Computed values

According to r2SCAN, Ag4AuSe2 (space group Cc) has a maximum ρλ over the transport axes of 61.9 ×10⁻¹⁶ Ω m².
According to r2SCAN, In3AsS2 (space group #71) has a maximum ρλ over the transport axes of 25.5 ×10⁻¹⁶ Ω m².